{"compound": "Y3CuSnS7", "space_group": "P63", "system": "electrons", "method": "HSE06 + SOC", "Seebeck coefficient at 600 K and a carrier concentration of 1e+18 cm⁻³ [μV/K]": -639, "Seebeck coefficient at 600 K and a carrier concentration of 1e+19 cm⁻³ [μV/K]": -441, "Seebeck coefficient at 600 K and a carrier concentration of 1e+20 cm⁻³ [μV/K]": -249, "Seebeck coefficient at 600 K and a carrier concentration of 1e+21 cm⁻³ [μV/K]": -82}
{"compound": "Ag₂Ba₃S₄", "space_group": "C2/m", "system": "n-type carriers", "method": "r2SCAN + SOC", "Seebeck coefficient at 600 K and a carrier concentration of 1e+18 cm⁻³ [μV/K]": -531, "Seebeck coefficient at 600 K and a carrier concentration of 1e+19 cm⁻³ [μV/K]": -339, "Seebeck coefficient at 600 K and a carrier concentration of 1e+20 cm⁻³ [μV/K]": -182, "Seebeck coefficient at 600 K and a carrier concentration of 1e+21 cm⁻³ [μV/K]": -57}
{"compound": "La2GeWO8", "space_group": "I-4", "system": "holes", "method": "r2SCAN + SOC", "remark": "The holes are so heavy that they may hop rather than move in bands, which the calculation assumes", "Seebeck coefficient at 600 K and a carrier concentration of 1e+18 cm⁻³ [μV/K]": 837, "Seebeck coefficient at 600 K and a carrier concentration of 1e+19 cm⁻³ [μV/K]": 638, "Seebeck coefficient at 600 K and a carrier concentration of 1e+20 cm⁻³ [μV/K]": 440, "Seebeck coefficient at 600 K and a carrier concentration of 1e+21 cm⁻³ [μV/K]": 242}
{"compound": "rhombohedral potassium niobate", "system": "positive charge carriers (holes)", "method": "HSE06 + SOC", "Seebeck coefficient at 600 K and a carrier concentration of 1e+18 cm⁻³ [μV/K]": 815, "Seebeck coefficient at 600 K and a carrier concentration of 1e+19 cm⁻³ [μV/K]": 617, "Seebeck coefficient at 600 K and a carrier concentration of 1e+20 cm⁻³ [μV/K]": 419, "Seebeck coefficient at 600 K and a carrier concentration of 1e+21 cm⁻³ [μV/K]": 221}
{"compound": "AlSiTe", "space_group": "R-3m", "system": "holes", "method": "HSE06 + SOC", "Seebeck coefficient at 600 K and a carrier concentration of 1e+18 cm⁻³ [μV/K]": 494, "Seebeck coefficient at 600 K and a carrier concentration of 1e+19 cm⁻³ [μV/K]": 299, "Seebeck coefficient at 600 K and a carrier concentration of 1e+20 cm⁻³ [μV/K]": 126}
{"compound": "Ba₂N₈Si₅", "space_group": "Pmn2₁", "system": "positive charge carriers (holes)", "method": "r2SCAN + SOC", "Seebeck coefficient at 600 K and a carrier concentration of 1e+18 cm⁻³ [μV/K]": 744, "Seebeck coefficient at 600 K and a carrier concentration of 1e+19 cm⁻³ [μV/K]": 545, "Seebeck coefficient at 600 K and a carrier concentration of 1e+20 cm⁻³ [μV/K]": 346, "Seebeck coefficient at 600 K and a carrier concentration of 1e+21 cm⁻³ [μV/K]": 144}
{"compound": "BiLa₃O₇", "space_group": "Cmcm", "system": "n-type carriers", "method": "r2SCAN + SOC", "Seebeck coefficient at 600 K and a carrier concentration of 1e+18 cm⁻³ [μV/K]": -565, "Seebeck coefficient at 600 K and a carrier concentration of 1e+19 cm⁻³ [μV/K]": -368, "Seebeck coefficient at 600 K and a carrier concentration of 1e+20 cm⁻³ [μV/K]": -183, "Seebeck coefficient at 600 K and a carrier concentration of 1e+21 cm⁻³ [μV/K]": -57}
{"compound": "ordered Mg₀.₂₅Hg₀.₇₅S", "space_group": "P4̄3m", "system": "positive charge carriers (holes)", "method": "HSE06 + SOC", "Seebeck coefficient at 600 K and a carrier concentration of 1e+18 cm⁻³ [μV/K]": 702, "Seebeck coefficient at 600 K and a carrier concentration of 1e+19 cm⁻³ [μV/K]": 504, "Seebeck coefficient at 600 K and a carrier concentration of 1e+20 cm⁻³ [μV/K]": 307, "Seebeck coefficient at 600 K and a carrier concentration of 1e+21 cm⁻³ [μV/K]": 129}
{"compound": "ABW-type LiZnPO₄·H₂O", "system": "n-type carriers", "method": "r2SCAN + SOC", "Seebeck coefficient at 600 K and a carrier concentration of 1e+18 cm⁻³ [μV/K]": -503, "Seebeck coefficient at 600 K and a carrier concentration of 1e+19 cm⁻³ [μV/K]": -307, "Seebeck coefficient at 600 K and a carrier concentration of 1e+20 cm⁻³ [μV/K]": -131}
{"compound": "Cd(C₂H₆OS)₂(SCN)₂", "space_group": "P1̄", "system": "n-type carriers", "method": "HSE06 + SOC", "Seebeck coefficient at 600 K and a carrier concentration of 1e+18 cm⁻³ [μV/K]": -740, "Seebeck coefficient at 600 K and a carrier concentration of 1e+19 cm⁻³ [μV/K]": -542, "Seebeck coefficient at 600 K and a carrier concentration of 1e+20 cm⁻³ [μV/K]": -344, "Seebeck coefficient at 600 K and a carrier concentration of 1e+21 cm⁻³ [μV/K]": -145}
{"compound": "CsCa(N₃)₃·H₂O", "space_group": "P1̄", "system": "n-type carriers", "method": "HSE06 + SOC", "Seebeck coefficient at 600 K and a carrier concentration of 1e+18 cm⁻³ [μV/K]": -694, "Seebeck coefficient at 600 K and a carrier concentration of 1e+19 cm⁻³ [μV/K]": -495, "Seebeck coefficient at 600 K and a carrier concentration of 1e+20 cm⁻³ [μV/K]": -296, "Seebeck coefficient at 600 K and a carrier concentration of 1e+21 cm⁻³ [μV/K]": -98}
{"compound": "Sb2O2(SO4)", "space_group": "P21212", "system": "electrons", "method": "HSE06 + SOC", "Seebeck coefficient at 600 K and a carrier concentration of 1e+18 cm⁻³ [μV/K]": -704, "Seebeck coefficient at 600 K and a carrier concentration of 1e+19 cm⁻³ [μV/K]": -506, "Seebeck coefficient at 600 K and a carrier concentration of 1e+20 cm⁻³ [μV/K]": -312, "Seebeck coefficient at 600 K and a carrier concentration of 1e+21 cm⁻³ [μV/K]": -144}
{"compound": "NaBr·2H₂O", "space_group": "P2₁/c", "system": "positive charge carriers (holes)", "method": "HSE06 + SOC", "remark": "The holes are so heavy that they may hop rather than move in bands, which the calculation assumes", "Seebeck coefficient at 600 K and a carrier concentration of 1e+18 cm⁻³ [μV/K]": 796, "Seebeck coefficient at 600 K and a carrier concentration of 1e+19 cm⁻³ [μV/K]": 598, "Seebeck coefficient at 600 K and a carrier concentration of 1e+20 cm⁻³ [μV/K]": 399, "Seebeck coefficient at 600 K and a carrier concentration of 1e+21 cm⁻³ [μV/K]": 201}
{"compound": "CaIn2O4", "space_group": "Fd-3m", "system": "electrons", "method": "r2SCAN + SOC", "Seebeck coefficient at 600 K and a carrier concentration of 1e+18 cm⁻³ [μV/K]": -437, "Seebeck coefficient at 600 K and a carrier concentration of 1e+19 cm⁻³ [μV/K]": -244, "Seebeck coefficient at 600 K and a carrier concentration of 1e+20 cm⁻³ [μV/K]": -87}
{"compound": "TiP2O6F2", "space_group": "P-3m1", "system": "holes", "method": "r2SCAN + SOC", "Seebeck coefficient at 600 K and a carrier concentration of 1e+18 cm⁻³ [μV/K]": 704, "Seebeck coefficient at 600 K and a carrier concentration of 1e+19 cm⁻³ [μV/K]": 506, "Seebeck coefficient at 600 K and a carrier concentration of 1e+20 cm⁻³ [μV/K]": 307, "Seebeck coefficient at 600 K and a carrier concentration of 1e+21 cm⁻³ [μV/K]": 114}
{"compound": "Ba₂S₄Sn", "space_group": "P2₁/c", "system": "n-type carriers", "method": "HSE06 + SOC", "Seebeck coefficient at 600 K and a carrier concentration of 1e+18 cm⁻³ [μV/K]": -490, "Seebeck coefficient at 600 K and a carrier concentration of 1e+19 cm⁻³ [μV/K]": -295, "Seebeck coefficient at 600 K and a carrier concentration of 1e+20 cm⁻³ [μV/K]": -127, "Seebeck coefficient at 600 K and a carrier concentration of 1e+21 cm⁻³ [μV/K]": -46}